Simulation summary

Q: What does HSE06-D3(BJ)//r²SCAN+rVV10 give for the reaction (O)2BCl* + H2O → (O)2B(OH)* + HCl (co-reactant's ligand exchange; following O-H* + BCl3 → O-BCl2* + HCl and then O-H* + O-BCl2* → (O)2BCl* + HCl; the grafted B is bonded to two O of the surface) on amorphous SiO2 with 4.1 OH per nm² (1.45 nm² cell) (remark: r2SCAN+rVV10 missed its lab check on barriers; one patch of a glass that a learned potential made)?
A: The barrier height ΔE‡ referenced to the adsorbed reactant state is 0.47 eV, the E_TS relative to the separated reactants is 0.08 eV, the ΔE‡_rev (adsorbed products → TS) is 0.75 eV and the overall E_a (max. rise from any state to a later state, incl. desorption) is 0.47 eV.

Task: estimate the rev-vdW-DF2//r²SCAN+rVV10 result for the etch step (*Ge)(*GeH)2Ge• + CH3Cl(g) → (*Ge)(*GeH)2GeCl + CH3(g) (the dangling bond taking Cl from CH3Cl) on (110) surface of germanium with every outermost atom terminated by a single hydrogen atom (1.36 nm² cell) (remark: r2SCAN+rVV10 missed its lab check on barriers; semilocal DFT tends to lower or remove radicals' barriers).
Answer: ΔE‡ relative to the adsorbed reactants 0.42 eV, barrier height relative to the separated reactants 0.19 eV, ΔE‡_rev (adsorbed products → TS) 0.21 eV and overall E_a (max. rise from any state to a later one, incl. desorption) 0.42 eV